Simulation summary

Compound; Space group; Method; Free-carrier plasma energy without interband screening [eV]; Unscreened plasma energy (minimum over polarisation directions) [eV]; Opaque-surface solar absorptance α_sol [%]; VLT (10 nm film) [%]; ⟨ε_2^inter⟩ (800–2500 nm)
tetragonal ordered FeRh2Ga0.5Al0.5; P4/mmm; DFT (r2SCAN); 4.36; 4.22; 47; 16; 15